Calculated properties

In experiments on AlF3 (R-3c), the band gap is 11.0 eV (approximate value). With GW (G0W0 from PBE), we obtain for cubic aluminum fluoride a calculated E_gap of 12.44 eV.